Compound & Symmetry & System & Theory & Remark & Isotropic hyperfine constant a of yttrium-89 [MHz] & ⁸⁹Y dipolar hyperfine coupling constant T (A∥ = A$_{iso}$ + 2T) [MHz] \\
\hline
C-type yttrium(III) oxide & - & vacancy–fluorine complex (V$_\text{Y}$–F$_\text{O}$), charge -1, spin 1/2, on the Y site with 6 O at a mean 2.28 Å, about C1 symmetry, nucleus: Y with 6 O at 2.23 to 2.32 Å, 2.3 Å from the atom with the most spin & HSE06 & this charge is never the stable one; the isotropic part lacks core polarization & 6.54 & -0.45 \\
monoclinic hafnium dioxide & P2$_{1}$/c & yttrium–tin complex (Y$_\text{Hf}$–Sn$_\text{Hf}$), charge +1, spin 1, about C1 symmetry, nucleus: Y with 7 O at 2.20 to 2.38 Å, part of the defect, 2.25 Å from the atom with the most spin & DD-PBE0 on HSE06 geometries & the isotropic part lacks core polarization & -3.05 & -1.36 \\
alpha-Al2O3 & R-3c & Cl on O's site next to Y on Al's site, charge 0, spin 1/2, about C1 symmetry, nucleus: Y with 8 O at 2.09 to 3.07 Å and 1 Cl at 2.44 Å, part of the defect and with the most spin & PBEsol on HSE06 geometries & hardly checked against measurements for such a metal; this charge is never the stable one; the orbital term is left out, and may be large; the isotropic part lacks core polarization & -32.4 & 3.32 \\
monoclinic zirconium oxide & - & hydrogen–yttrium complex (H$_\text{i}$–Y$_\text{Zr}$), charge +1, spin 1/2, about C1 symmetry, nucleus: Y with 7 O at 2.16 to 2.47 Å, part of the defect, 2.47 Å from the atom with the most spin & PBEsol on HSE06 geometries & a lower, rearranged state exists; the isotropic part lacks core polarization & 0.72 & -1.85 \\
hexagonal La2O3 & P-3m1 & Y on La's site next to Y on La's site, charge +1, spin 1/2, about Cs symmetry, nucleus: Y with 7 O at 2.22 to 2.89 Å, part of the defect, 2.56 Å from the atom with the most spin, mean of 2 alike & PBEsol on HSE06 geometries & the isotropic part lacks core polarization & 6.38 & 0.23 \\
rutile germanium oxide & P4$_{2}$/mnm & germanium-site yttrium (Y$_\text{Ge}$), charge +1, spin 1, about C2v symmetry, nucleus: Y with 8 O at 2.04 to 2.85 Å, part of the defect, 2.32 Å from the atom with the most spin & r2SCAN on HSE06 geometries & the isotropic part lacks core polarization & 3.77 & -0.06 \\
HZO (HfZrO$_{4}$) & Pc & hydrogen–yttrium complex (H$_\text{i}$–Y$_\text{Zr}$), polar orthorhombic phase, Hf and Zr in alternate (001) planes, charge +1, spin 1/2, about C1 symmetry, nucleus: Y with 8 O at 2.14 to 3.02 Å and 1 H at 2.74 Å, part of the defect, 2.4 Å from the atom with the most spin & HSE06 & a lower, rearranged state exists; the isotropic part lacks core polarization & 1.06 & -0.56 \\